DFT results

MgGa2SiAs4 (I-42m), (100) surface, 14.4 Å film by MACE-MPA-0 (machine-learned potential) -> surface energy per unit area 0.97 J m-2
monoclinic MgCdTeS (No. 8) by r²SCAN -> θ_D from the mean sound velocity 211.4 K